Q: What does r2SCAN+rVV10 give for wurtzite GaN doped with 4.17% Yb on the cation sites (fully relaxed, single Ga$_{46}$Yb$_2$N$_{48}$ SQS)?
A: The ECN(Ga) is 4.0, the average bond length of Ga is 1.948 Å, the ECN(Yb) is 4.0, the average bond length of Yb is 2.154 Å, the ECN(N) is 3.9 and the average bond length of N is 1.952 Å.

Task: estimate the r2SCAN+rVV10 result for Ga-doped polar orthorhombic Hf$_{0.5}$Zr$_{0.5}$O$_2$ (Pca2₁) with Ga on 6.25% of cation sites and charge-compensating vacancies on 1.56% of O sites ((001) growth plane, 0% biaxial strain, disorder represented by a single quasi-random Hf$_{15}$Zr$_{15}$Ga$_2$O$_{63}$ supercell).
Answer: ECN(Ga) 5.0, average bond length of Ga 1.965 Å, ECN(Hf) 6.7, average bond length of Hf 2.128 Å, ECN(Zr) 6.5 and average bond length of Zr 2.136 Å

Task: estimate the r2SCAN+rVV10 result for rs-GaN with 16.7 cation% Zn and 8.33 cation% Nb (fully relaxed, single Ga$_{36}$Zn$_8$Nb$_4$N$_{48}$ SQS).
Answer: ECN(Ga) 5.8, average bond length of Ga 2.105 Å, ECN(Nb) 5.4, average bond length of Nb 2.078 Å, ECN(Zn) 5.8 and average bond length of Zn 2.193 Å

Q: What does r2SCAN+rVV10 give for wurtzite GaN with Ca on 16.7% of the cation sites and Si on 16.7% of the cation sites (stress-free, one quasi-random Ga32Ca8Si8N48 cell)?
A: The ECN(Ga) is 3.8, the average bond length of Ga is 1.945 Å, the ECN(Ca) is 4.0, the average bond length of Ca is 2.258 Å, the ECN(Si) is 3.8 and the average bond length of Si is 1.774 Å.